We ran r2SCAN-D4//ωB97X-D3(BJ) on the gas-phase dissociative ionization e⁻ + InEt3 → InEt2 + C2H5⁺ + 2 e⁻ (remark: not checked against measurements) and found that its thermochemical threshold energy at 0 K is 10.40 eV.
When nickel-site molybdenum (Mo(Ni)) in nickel disilicide in Fm-3m is calculated with PBEsol (remark: not checked against measurements), the isotropic principal value of the elastic dipole (positive if it expands the crystal) is 6.8 eV.
We ran harmonic transition-state theory on r2SCAN+rVV10//rev-vdW-DF2 on the reaction C6H6* → cyclo[CCHCHCHCHCH]* + H* on Si-terminated C54-TiSi2(111) precovered with 18.4 Si per nm² (1.36 nm² cell) (remark: the same calculation in rev-vdW-DF2 missed its lab check on clean surfaces' barriers; the surface itself rearranges; the layer rearranges into a lower form than its reference; the layer is metastable; only an estimate, as no saddle converged) and found that its log10 of the reaction probability per collision from the gas (300 °C) is -1.0.
We ran optB88-vdW//rev-vdW-DF2 on CH2NH2* → CH2NH* + H* on the Si-terminated NbSi2(10-12) surface (remark: the same calculation in rev-vdW-DF2 missed its lab check) and found that its activation barrier from the adsorbed reactant is 1.26 eV.
We ran harmonic transition-state theory on RPBE//rev-vdW-DF2 on the formation of MoO(NH)* and H2O* from MoO(NH)(OH)* and H* on the (001) facet of β-Mo2N terminated by both molybdenum and nitrogen and found that its log10 of the forward rate constant in s⁻¹ (200 °C, per site at unit coverages) is -0.1, its log10 of the forward rate constant in s⁻¹ (300 °C, per site at unit coverages) is 2.3, its log10 of the forward rate constant in s⁻¹ (400 °C, per site at unit coverages) is 4.0 and its log10 of the backward rate constant in s⁻¹ (300 °C, per site at unit coverages) is 6.8.
When unsaturated Si bond on an Si atom bonded to one Ge, one O and one Si near the interface of HfO2/SiO2 on Si0.75Ge0.25(001) with the in-plane lattice constant of Si (0.6 Å into the Si0.75Ge0.25 from interface 1, the upper (001) face of Si0.75Ge0.25 against SiO2, total charge 0, reaction: Si• + H2S → Si-SH + H) is calculated with r2SCAN+rVV10 (remark: one path at one site in one model; the released atom ends up bonded, not free; not checked against measurements), the reaction energy (final less initial state) is 0.00 eV.
When a single Cu adatom on the Cu_0.75Ta_0.25 surface alloy on Cu(100) (alloyed in the top layer only) is calculated with r2SCAN+rVV10 (remark: not checked against measurements; a lower route may have been missed; the adatom is partly embedded, or the surface buckles under it; the added element's arrangement is assumed), the hopping diffusion barrier in the easiest direction is 0.628 eV and the barrier for exchange with a surface atom is 0.251 eV.
We ran LDA on rescaled PBEsol geometries on the [1-11] step on the (110) surface of molybdenum in Im-3m (non-reconstructed (3 2 -1) vicinal slab, 1 ML step height, 6.4 Å terrace width) (remark: the same calculation in r2SCAN+rVV10 missed its lab check) and found that its step formation energy per period is 458 meV and its step formation energy per length is 169.9 meV/Å.
We ran transition-state theory on optB88-vdW//r2SCAN+rVV10 on MoCl5 adsorbed on a full inhibitor layer of trimethoxy(propyl)silane (bound by Si(nPr)(OMe)3 → SiC5H13O2* + CH2O* + ½ H2; 2.0 per nm²), less one molecule per cell, on W(110) (clean surface) (1.48 nm² surface unit cell) (remark: not checked against measurements; its electronic state is in doubt; the reference layer relaxed to a lower form; with estimated vibrations) and found that its Arrhenius activation energy of molecular desorption (400 °C) is 6.14 eV, its log10 of the rate constant of molecular desorption in s⁻¹ (250 °C) is -40.5, its log10 of the rate constant of molecular desorption in s⁻¹ (400 °C) is -27.3 and its log10 of the rate constant of molecular desorption in s⁻¹ (550 °C) is -18.9.
When an O atom (bonded to 1 In and 3 Zn; 3.64 Å from the defect) at interstitial H (charge +1; as a hydroxyl; nearest metals Zn at 2.3 Å, Ga at 2.4 Å, Ga at 2.7 Å, Zn at 2.8 Å and Zn at 3.2 Å) in amorphous In-Ga-Zn oxide (In:Ga:Zn = 1:1:4) is calculated with r2SCAN (remark: not checked against measurements; a learned potential made the glass; includes a lasting rearrangement of the glass; without the cell's charged background, about 0.2 eV higher per unit of positive charge; with the core hole its sign may differ), the initial-state O 1s binding-energy shift (relative to its element's mean in the defect-free film) is -0.12 eV and the initial-state O 1s binding-energy shift (relative to the same atom without the defect) is 0.04 eV.
We ran r2SCAN on a Zn atom (bonded to 4 O; 3.53 Å from the defect) at an O vacancy (charge 0; the missing O was bonded to 2 Ga and 1 Zn; nearest metals Ga at 1.4 Å, Zn at 1.8 Å, Ga at 2.1 Å, Ga at 3.3 Å and Zn at 3.3 Å) in amorphous GaZnO_x (Ga/Zn = 1/1) (remark: such values missed their lab check; a learned potential made the glass) and found that its quadrupole coupling C_Q of ⁶⁷Zn is -24.1 MHz and its field-gradient asymmetry η is 0.67.
We ran rev-vdW-DF2//r2SCAN+rVV10 on the reaction [C5HF6O2]* + HfCp(NMe2)3 → NMe2* + [C5HF6O2]Hf(C5H5)(NMe2)2* (HfCp(NMe2)3 = (cyclopentadienyl)tris(dimethylamido)hafnium) at a full inhibitor layer of hexafluoroacetylacetone (enol) (bound by Hhfac → C5HO2F6* + ½ H2; 2.5 per nm²) on Ru(0001) (clean surface) (1.57 nm² surface unit cell) (remark: not checked against measurements; from a constrained structure, not a true saddle) and found that its transition-state energy (relative to the separated reactants) is 3.49 eV and its activation barrier (from the adsorbed state) is 4.19 eV.
We ran rev-vdW-DF2 on Rh(100) with one top-layer Rh atom replaced by Ag (remark: this method missed its lab check on pure metals) and found that its substitution energy (Ag taken from solid Ag, Rh returned to solid Rh) is -0.18 eV and its segregation energy (from the like site 3.7 Å deep, negative if this site is favored) is -1.26 eV.
We ran HSE06-D3//r2SCAN+rVV10 on HfBr4 adsorbed on 4H-SiC(0001), with one OH on each top Si atom (coverage 1.02 per nm², intact) (remark: not checked against measurements; an idealized termination) and found that its adsorption energy (negative if bound) is -1.12 eV.
When a Zn atom (neighbours O at 1.90, 1.98 and 2.04 Å; H at 1.74 Å; nearest metal Ga at 2.85 Å; 1.74 Å from the defect) at an O vacancy holding one H (charge +1; as H on metal; the missing O was bonded to 2 In and 1 Zn; nearest metals Zn at 1.8 Å, In at 2.1 Å, In at 2.1 Å, Ga at 3.3 Å and Zn at 3.5 Å) in a-InGaZnO4 (cooling rate 3 K/ps) is calculated with LAK on r2SCAN geometries (remark: such values missed their lab check; a learned potential made the glass), the quadrupole coupling C_Q of ⁶⁷Zn is 24.9 MHz and the field-gradient asymmetry η is 0.61.
When the gas-phase ion-pair formation e⁻ + HNiPr2 → NHiPr⁺ (rearranged) + iPr⁻ + e⁻ (parent molecule: diisopropylamine) is calculated with ωB97M-V//ωB97X-D3(BJ) (remark: not checked against measurements), the thermochemical threshold energy at 0 K is 8.47 eV.
We ran PBEsol on the band of the antisymmetric Si-H stretch of SiH3 bonded to Ge (2 modes per cell) at the reacting site after the step SiH3Cl(g) → SiH3* + Cl* (at neighbouring atoms of two dimers in one row (bare Ge and bare Ge)) on otherwise hydrogen-saturated 2×1 silicon (001) surface (2.4 nm² supercell) (remark: the product may have lower forms) and found that its mean length of the stretching bonds is 1.497 Å.
We ran HSE06 on hafnium-site copper (Cu(Hf)) in HZO in Pc (M_tot = 2 μ_B at q = -1, M_tot = 1 μ_B at q = -2) and found that its mass-weighted displacement ΔQ between the charge states (-1/-2) is 1.94 amu^½ Å and its largest displacement of an atom between the charge states (-1/-2) is 0.23 Å.
When silicon-site arsenic (As(Si)) in α-quartz silica in P3221 (charge -1, atom: As with 4 O at 1.83 to 1.94 Å, part of the defect) is calculated with r2SCAN ΔSCF (remark: such values missed their lab check), the core-level As 3d binding-energy shift (relative to As on Si's site at charge +1) is -4.84 eV, the initial-state part of the As 3d shift (relative to As on Si's site at charge +1) is -5.16 eV and the final-state (screening) part of the As 3d shift (relative to As on Si's site at charge +1) is 0.32 eV.
When an O atom (bonded to 2 Si at 1.63 to 1.65 Å with an angle of 150°; 1.7 Å from the defect's centre; 0.1 Å into the amorphous SiO2 from the Si/SiO2 interface at the channel's lower face) at a Si dangling bond (backed by two Si and one O) (charge 0; spin moment 1 μB; 0.5 Å into the Si from the Si/SiO2 interface at the channel's lower face) in a stack of Al2O3/SiO2 on Si(001) is calculated with r2SCAN ΔSCF on HSE06 geometries (remark: atoms' shifts narrowly missed their lab check; one small model of the interface; the mean of any spin-split line), the core-level O 1s binding-energy shift (relative to the mean line inside the amorphous SiO2 on the channel's upper face without the defect) is -1.43 eV.
When missing O atom with F added, near the boundary of amorphous Al2O3 on amorphous InGaZn4O7 (depth in a-InGaZn4O7 = 0.2 Å, relative to interface 2) is calculated with r2SCAN (remark: one site in one model; a lower structure may be missing; includes a wider rearrangement of the stack; not checked against measurements), the binding energy (positive if bound) relative to a free F atom (Fermi level at the VBM of amorphous InGaZn4O7) is 4.68 eV, the binding energy (positive if bound) relative to a free F atom (Fermi level at mid-gap of amorphous InGaZn4O7) is 5.34 eV and the binding energy (positive if bound) relative to a free F atom (Fermi level at the CBM of amorphous InGaZn4O7) is 6.00 eV.
When the gas-phase dissociative electron attachment e⁻ + Nb(OMe)2 → Nb(OMe)⁻ + OCH3 is calculated with PBE0-D3(BJ)//ωB97X-D3(BJ) (remark: not checked against measurements), the thermochemical threshold energy at 0 K is 4.49 eV.
When the aqueous cleavage of the B-F bond of [BF3-F]⁻ by water (3 further explicit waters, in pure water, direct path with no adduct) is calculated with r2SCAN-D4/SMD//B3LYP-D4 (remark: this method missed its lab check; the change with temperature is unreliable), the log10 of the Eyring rate per bond in s⁻¹ (80 °C, in pure water) is -6.7 and the log10 of the Eyring rate per bond in s⁻¹ (160 °C, in pure water) is -3.9.
We ran PBEsol ΔSCF on HSE06 geometries on a Si atom (bonded to 3 O at 1.61 to 1.65 Å and 1 Si at 2.35 Å; 1.1 Å into the amorphous SiO2 from the interface) in a stack of model 2 of the SiO2/Si(110) interface (remark: atoms' shifts narrowly missed their lab check; one small model of the interface; the frozen core made Si's shifts 12% too large in test molecules; includes this model's interface dipole) and found that its core-level Si 2p binding-energy shift (relative to the mean line inside the Si) is 2.35 eV, its initial-state part of the Si 2p shift (relative to the mean line inside the Si) is 1.16 eV and its final-state (screening) part of the Si 2p shift (relative to the mean line inside the Si) is 1.19 eV.